First-principles data

| compound | case | functional | remark | log10 of the equilibrium fractional coverage by the intact molecule, ignoring reactions (250 °C) |
|---|---|---|---|---|
| a-SiO2 (4.1 OH/nm²) | (cyclopentadienyl)trimethoxohafnium adsorbed on a full inhibitor layer of bis(dimethylamino)dimethylsilane (bound by SiMe2(NMe2)2 + H* → SiC4H12N* + C2H7N; 2.1 per nm²), less one molecule per cell,, 1.45 nm² cell, gas at 10 Pa | transition-state theory on optB88-vdW//r2SCAN+rVV10 | not checked against measurements; one patch of a glass that a learned potential made; the reference layer relaxed to a lower form; the slab has a lower form; with estimated vibrations | -4.2 |
| clean tungsten (110) surface | dimethylbis(methylcyclopentadienyl)hafnium adsorbed on a full inhibitor layer of aniline (bound by aniline → C6H6N* + ½ H2; 2.0 per nm²), less one molecule per cell,, 1.48 nm² cell, gas at 10 Pa | transition-state theory on rev-vdW-DF2//r2SCAN+rVV10 | not checked against measurements; with estimated vibrations | -3.8 |